Simulation summary

Task: estimate the PBEsol on HSE06 geometries result for Tc on Ge's site in rutile GeO2 (space group P42/mnm) (charge 0, spin 3/2, about D2h symmetry, nucleus: Ge with 6 O at 1.86 to 1.92 Å, 2.92 Å from the atom with the most spin, mean of 2 alike).
Answer: nuclear quadrupole coupling constant CQ of ⁷³Ge -18.9 MHz and site spin magnetisation (Voronoi-cell integration) 0.014 electrons